Within rVV10, Nb2SnS2Se4 in P3m1 is found to have a formation energy of -0.67 eV/atom.
Within DFT (r2SCAN), Pb₂Si₅Sn in Cm is found to have a formation energy of 0.25 eV/atom.
TaRu5Si4 in P4/mmm was studied in WC, where its formation energy equals -0.62 eV/atom.
La₂STe in P6₃/mmc was studied in LAK, where its formation energy equals -2.06 eV/atom.
Within DFT (PBEsol), CdIn₄Mg₃Pt₄ in P4̄3m is found to have a formation energy of -0.51 eV/atom.
Mn₃Ni₂ in P4/mmm was studied in PET-OMat-S (machine-learned potential) (remark: doubtful: it relaxed to a cell whose proportions differ from the given one's by over 8%), where its formation energy equals -0.03 eV/atom.
Ga₄N₅Y in I4/m was studied in rev-vdW-DF2 (remark: doubtful: it includes the strain energy of another functional's geometry), where its formation energy equals -0.47 eV/atom.
NiS₄Sc₂ in C2/m was studied in DFT (LDA) (remark: not the ground state; doubtful: it includes the strain energy of another functional's geometry), where its formation energy equals -1.47 eV/atom.
Within DFT (PBEsol), BaMgAu2In2 in P-3m1 is found to have a formation energy of -0.53 eV/atom.
Al₃As₂BSb₂ in Amm2 was studied in DFT (LDA), where its formation energy equals -0.03 eV/atom.
Within PET-MAD-S 1.6 (machine-learned potential), AuCu₃Sc₄ in P4/mmm is found to have a formation energy of -0.43 eV/atom.
Within PET-OMat-S (machine-learned potential), Au₄CaP₄Sr₃ in C2/m is found to have a formation energy of -0.91 eV/atom.
MoSi₄Ta₂Ti in Pmm2 was studied in DFT (r2SCAN), where its formation energy equals -0.29 eV/atom.
C₅NbSi₂Ta₂ in P3m1 was studied in DFT (r2SCAN), where its formation energy equals -0.08 eV/atom.
BrFrI₂K₂ in Cm was studied in TM, where its formation energy equals -1.75 eV/atom.
cubic O₂Ti in Fm3̄m was studied in RPA@r2SCAN, where its formation energy equals -2.94 eV/atom. Measurements on O2Ti (rutile, P42/mnm) find a formation enthalpy of -912.7 kJ/mol (298 K).